compound  system  method  remark  electric quadrupole coupling constant C_Q of the O-17 nucleus [MHz]
amorphous InGaZnO4 quenched at 3 K/ps  O atom (bonded to 1 In, 1 Ga and 1 Zn; 3.36 Å from the defect) at an O vacancy (charge 0; the missing O was bonded to 2 In and 1 Ga; nearest metals Ga at 1.5 Å, In at 1.8 Å, In at 2.4 Å, Zn at 3.2 Å and Zn at 3.2 Å)  LAK on r2SCAN geometries  such values missed their lab check; a learned potential made the glass  4.79